Simulation summary

With r2SCAN, we obtain for orthorhombic BiGaO<sub>3</sub> [Cmcm] a net magnetic moment μ of 0.00 μ_B/atom.
With r²SCAN+rVV10, we obtain for La2Pd2S5 [Amm2] a net magnetic moment μ of 0.00 μ_B/atom.
Calculations on tetragonal ordered Mg<sub>0.25</sub>Zn<sub>0.75</sub>Se [I-42m] with r2SCAN yield a net magnetic moment μ of 0.00 μ_B/atom.
Calculations on trigonal Mg<sub>3</sub>Co<sub>2</sub>Ru [P-3m1] with PBEsol yield a net magnetic moment μ of 0.00 μ_B/atom.
With r2SCAN, we obtain for monoclinic Nb<sub>8</sub>Mn<sub>12</sub>Be<sub>3</sub>Al [P2/m] a net magnetic moment μ of 0.00 μ_B/atom.
Calculations on monoclinic Ta<sub>2</sub>NO<sub>7</sub> [C2/m] with r²SCAN+rVV10 yield a net magnetic moment μ of 0.10 μ_B/atom.
Calculations on cubic Pb<sub>7</sub>SnTe<sub>8</sub> [Fm-3m] with r²SCAN+rVV10 yield a net magnetic moment μ of 0.00 μ_B/atom.
Calculations on tetragonal Fe<sub>5</sub>Ga<sub>3</sub> [I4/mmm] with r2SCAN yield a net magnetic moment μ of 1.61 μ_B/atom.
With r²SCAN+rVV10, we obtain for orthorhombic HgBeSe<sub>2</sub> [Pna2<sub>1</sub>] a net magnetic moment μ of 0.00 μ_B/atom.
Calculations on TlSbO3 [P-31c] with r²SCAN+rVV10 yield a net magnetic moment μ of 0.00 μ_B/atom.
With r²SCAN+U, we obtain for triclinic NaCoTaO<sub>4</sub> [P1] a net magnetic moment μ of 0.00 μ_B/atom.
Calculations on hexagonal Ba<sub>2</sub>SmMgN<sub>3</sub> [P-6m2] with r2SCAN (remark: 4f moments left out) yield a net magnetic moment μ of 0.00 μ_B/atom.